Formula, Symmetry, Method, Electronic density of states near the Fermi level (within about 0.2 eV) [states/eV per atom]
AuCu5, "P-62m, #189", DFT (r2SCAN), 0.299